Computed values

compound, symmetry, system, functional, remark, result
FeAl2B2, "P4/mbm, tetragonal", -, r²SCAN, -, electronic density of states near the Fermi level (within about 0.4 eV) 0.320 states/eV per atom; spin polarization around the Fermi energy 5.84 %; largest local spin magnetic moment μ_spin 0.468 Bohr magnetons
D019 Ti3Sn, -, "In-on-Sn substitution (InSn), substituted fraction x = 1/6", r²SCAN, -, electronic density of states near the Fermi level (within about 0.4 eV) 1.096 states/eV per atom
Ti6PtNiSi8, Pm, "neutral Pt-on-Si antisite (site 4 of 8), 32-atom cell", r2SCAN+rVV10, -, electronic density of states near the Fermi level (within about 0.4 eV) 0.583 states/eV per atom
PdNi2Ge4, "R-3m, rhombohedral", -, r²SCAN, -, electronic density of states near the Fermi level (within about 0.4 eV) 0.330 states/eV per atom
full-Heusler ScNi2In, -, "Nb-on-Sc substitution (NbSc), 25% Nb substitution", PBEsol, -, electronic density of states near the Fermi level (within about 0.4 eV) 0.690 states/eV per atom
MoCrC, "P3m1, trigonal", -, MGGAC, -, electronic density of states near the Fermi level (within about 0.4 eV) 0.707 states/eV per atom
Ti4NiCu, "P4/mmm, tetragonal", -, r2SCAN+rVV10, -, electronic density of states near the Fermi level (within about 0.4 eV) 0.713 states/eV per atom
Ti2Ni2Sn, "P4_2/mnm, tetragonal", -, HSE06, -, electronic density of states near the Fermi level (within about 0.4 eV) 0.346 states/eV per atom
Ni6ZnSn, P-6m2, "neutral Zn-on-Ni antisite (site 1 of 2), 24-atom cell", HISS, -, electronic density of states near the Fermi level (within about 0.4 eV) 0.206 states/eV per atom; largest local spin magnetic moment μ_spin 0.838 Bohr magnetons
delta-AuSn, P63/mmc, "Pd substituting for Au, 1 in 16", PBEsol, -, electronic density of states near the Fermi level (within about 0.4 eV) 0.339 states/eV per atom
Cu3Sn, P63/mmc, "Au substituting for Sn, 25% Au", PBEsol, -, electronic density of states near the Fermi level (within about 0.4 eV) 0.291 states/eV per atom
Ti9ZnIn2, "P4/mmm, tetragonal", "neutral In-site vacancy (VIn), 24-site supercell", PBEsol, -, electronic density of states near the Fermi level (within about 0.4 eV) 1.385 states/eV per atom
ZrSeTe, "Cm, monoclinic", -, HSE06+D3(BJ), -, electronic density of states near the Fermi level (within about 0.4 eV) 0.141 states/eV per atom
Mo2Pd10CuAg3, "Amm2, orthorhombic", -, r²SCAN, -, electronic density of states near the Fermi level (within about 0.4 eV) 0.703 states/eV per atom; energy relative to the composition-weighted average of MoPd5Ag2 and MoPd5Cu2 in their I4/mmm forms 14.15 meV atom⁻¹
Pt2Al3, "P-3m1, trigonal", "Hf-on-Al substitution (HfAl) (6-fold site), substituted fraction x = 1/18", optB88-vdW, -, electronic density of states near the Fermi level (within about 0.4 eV) 0.221 states/eV per atom
hexagonal MgB2, -, "Ni-on-Mg substitution (NiMg), substituted fraction x = 1/8", PBEsol, -, electronic density of states near the Fermi level (within about 0.4 eV) 0.236 states/eV per atom
CoNi3Al4, "Pmmm, orthorhombic", "Cd-on-Al substitution (CdAl) (next to 4 Co and 4 Ni), substituted fraction x = 1/16", AM05, -, electronic density of states near the Fermi level (within about 0.4 eV) 0.533 states/eV per atom
A15 Nb3Ge, "Pm-3n, cubic", -, PBEsol, -, electronic density of states near the Fermi level (within about 0.4 eV) 1.103 states/eV per atom
W2MoGe3Si3, "Cm, monoclinic", -, LDA, -, electronic density of states near the Fermi level (within about 0.4 eV) 0.195 states/eV per atom
SrCu3O4, "Cmmm, orthorhombic", -, PBEsol, -, electronic density of states near the Fermi level (within about 0.4 eV) 0.333 states/eV per atom; spin polarization around the Fermi energy 4.03 %; largest local spin magnetic moment μ_spin 0.189 Bohr magnetons
SrCa2LaIr, "P2/m, monoclinic", "Fe-on-Ir substitution (FeIr), substituted fraction x = 1/6", HSE06, -, electronic density of states near the Fermi level (within about 0.4 eV) 0.616 states/eV per atom; spin polarization around the Fermi energy -0.24 %; largest local spin magnetic moment μ_spin 3.102 Bohr magnetons
TiNi2Cu, "P4/mmm, tetragonal", "Pt-on-Ni substitution (PtNi), 6.25% Pt substitution", r2SCAN-L, -, electronic density of states near the Fermi level (within about 0.4 eV) 0.525 states/eV per atom
Ti2Pt9Zn, "P4/mmm, tetragonal", "neutral Pt-site vacancy (VPt) (site 2 of 4), 24-site supercell", PBEsol, -, electronic density of states near the Fermi level (within about 0.4 eV) 0.509 states/eV per atom
Ba2Ag2NiO2Se2, "I4/mmm, tetragonal", "As-on-Se substitution (AsSe), substituted fraction x = 1/8", PBEsol, doubtful: it relaxed to a cell whose proportions differ from the given one's by over 8%, electronic density of states near the Fermi level (within about 0.4 eV) 0.566 states/eV per atom; spin polarization around the Fermi energy -41.12 %; total spin moment m_s of the cell 4.201 Bohr magnetons; largest local spin magnetic moment μ_spin 0.880 Bohr magnetons
Nb5S2, "I4/mmm, tetragonal", -, BEEF-vdW, -, electronic density of states near the Fermi level (within about 0.4 eV) 0.715 states/eV per atom
HfZr7S4, "Cmc2_1, orthorhombic", far configuration, AM05, -, electronic density of states near the Fermi level (within about 0.4 eV) 0.567 states/eV per atom
Cu3Au-type PtCu3, -, "Pd-on-Pt substitution (PdPt), substituted fraction x = 1/8", HSE06, -, electronic density of states near the Fermi level (within about 0.4 eV) 0.274 states/eV per atom
MgCo6P4, P-6m2, "Sb substituting for P (9-fold site), 1 in 12", PBEsol, -, electronic density of states near the Fermi level (within about 0.4 eV) 0.615 states/eV per atom
InGa3N2As2, "Cmm2, orthorhombic", "Si-on-In substitution (SiIn), substituted fraction x = 1/4", LDA, -, electronic density of states near the Fermi level (within about 0.4 eV) 0.113 states/eV per atom
CeZn5, "P6/mmm, hexagonal", "neutral H interstitial (H_i), 36-site supercell", PBEsol, doubtful, electronic density of states near the Fermi level (within about 0.4 eV) 1.598 states/eV per atom; spin polarization around the Fermi energy 40.64 %; total spin moment m_s of the cell 3.077 Bohr magnetons
SrTiVO5, "C2/c, monoclinic", "neutral antisite Ti on the vanadium sublattice (Ti_V), 32-site supercell", AM05, -, electronic density of states near the Fermi level (within about 0.4 eV) 0.328 states/eV per atom; spin polarization around the Fermi energy 58.00 %; total spin moment m_s of the cell 2.902 Bohr magnetons; largest local spin magnetic moment μ_spin 0.677 Bohr magnetons
Y6AuAg5, P2/m, -, r2SCAN-L, -, electronic density of states near the Fermi level (within about 0.4 eV) 0.757 states/eV per atom